formula, space group, system, theory, result
K2Se3S22, C2, -, r²SCAN+rVV10, crystal density 2.20 g cm⁻³; ΔE vs. competing phases 49 meV per atom; atomisation energy per atom 3.01 eV per atom
La3AlO6, #36, -, "HSE06 (on a learned potential's structures, which DFT didn't relax again where its forces were small, with any size correction from that potential's own relaxations, and in HSE06's lattice)", copper interstitial migration energy along the most favorable pathway (HSE06) 0.33 eV
LaY2SiO5N, #36, -, r2SCAN, magnetization M 0.00 μB per atom
ScH2Cl, P-3m1, -, r2SCAN, crystal density 2.76 g cm⁻³; ΔE vs. competing phases -17 meV per atom; atomisation energy per atom 3.74 eV per atom
RbIr4Al3Sb, #129, -, r²SCAN+rVV10, shear modulus G 38 GPa; elastic modulus (E) 92 GPa
LaTaO4 (lanthanum tantalate), #15, "(010) facet, against: SiC", "band alignment (HSE06, as a correction to r²SCAN)", "HSE06 conduction band offset relative to cubic SiC 2.09 eV; hole barrier height Φ_h from cubic-phase SiC (HSE06) 1.34 eV; min(CBO, VBO) vs. cubic SiC (HSE06, most stable face) 1.34 eV"
PdBi3, #164, -, r2SCAN, crystal density 10.68 g cm⁻³; ΔE vs. competing phases 35 meV per atom; atomisation energy per atom 2.86 eV per atom; density of states at the Fermi level 0.30 per eV per atom
Pd12ZnSb3, #123, -, r2SCAN, crystal density 11.20 g cm⁻³; ΔE vs. competing phases 32 meV per atom; atomisation energy per atom 4.03 eV per atom; density of states at the Fermi level 0.28 per eV per atom